DFT results

fluorinated monoclinic HfO2(001), with 7.6 bridging F per nm², intact adsorbed CF4, coverage 0.95 per nm² by r2SCAN on r2SCAN+rVV10 geometries (remark: one of several forms of this termination; the surface is metastable, as it has a lower form) → ΔVL on adsorption with respect to the adsorbate-free substrate -0.34 eV
β-Si₃N₄(0001) surface with 6.0 NH₂ and 6.0 NH groups per nm², adsorbed product of the step N-Si(SiCl3)Cl2* + H → N-Si(SiCl3)Cl* + HCl (earlier: Si2Cl6 binds at N-H and loses Cl as HCl; SiCl3 = trichlorosilyl), θ = 0.67 nm⁻² by r2SCAN on r2SCAN+rVV10 geometries (remark: the product may have lower forms) → ΔVL on adsorption with respect to the adsorbate-free substrate 0.78 eV
clean surface of Al₂O₃ in the amorphous phase, intact adsorbed MeOH, θ = 0.90 nm⁻² by r2SCAN on r2SCAN+rVV10 geometries (remark: one small patch, and a learned potential made the glass; at best metastable, as a reacted form is lower) → ΔVL on adsorption with respect to the adsorbate-free substrate -0.99 eV
Si(111) with CH₃ chemisorbed on all top-layer Si atoms, one per atom, reacted N2O (turned into CH3N2O (with CH3 from the slab, on Si)), θ = 0.87 nm⁻² by r2SCAN on r2SCAN+rVV10 geometries (remark: other products may be lower) → ΔVL on adsorption with respect to the adsorbate-free substrate -0.01 eV
clean (110) surface of InP, adsorbed product of the step H2 → H* + H* (H2 dissociates at a bond to H), θ = 0.68 nm⁻² by r2SCAN on r2SCAN+rVV10 geometries (remark: the product may have lower forms) → ΔVL on adsorption with respect to the adsorbate-free substrate -0.03 eV